Computed values

a free-standing (-111) film of 5 cation layers cut from monoclinic (P21/c) ZrO2, with 4 × (O replaced by NH) on each face per 44 Å² cell / LDA on r2SCAN+rVV10 geometries (remark: not checked against measurements) / surface energy σ (mean of both faces, relative to the crystal and free NH3 and H2O at 0 K) 2.8 J/m^2 / energy with respect to the bulk monoclinic (P21/c) phase and isolated NH3 and H2O molecules at 0 K 786.5 meV per cation / E_sub per O replaced by NH (referenced to the clean slab, NH3 consumed, H2O formed, negative if favored) 1.070 eV
Pbcn HfO2 (001) slab in vacuum (8 cation layers), pristine surface, indexed using lattice parameters 4.9, 5.7 and 5.2 Å / LDA on r2SCAN+rVV10 geometries (remark: not checked against measurements) / surface energy σ (mean of both faces) 1.9 J/m^2 / energy with respect to the bulk monoclinic (P21/c) phase 593.5 meV per cation / relative energy of the parent bulk polymorph, referenced to bulk monoclinic P21/c 184.9 meV per cation / absolute vacuum-level difference between the two surfaces 0.00 eV
m-Hf0.5Zr0.5O2 (010) slab in vacuum (P21/c, 6 cation layers), 3 H2O adsorbed on each side of the slab per 27 Å² cell, alternating Hf and Zr cation planes / LDA on r2SCAN+rVV10 geometries (remark: the same calculation in r2SCAN+rVV10 missed its lab check) / surface energy σ (mean of both faces, relative to the crystal and free H2O at 0 K) -1.1 J/m^2 / integral adsorption energy per H2O, starting from the uncovered film (negative for exothermic uptake) -1.516 eV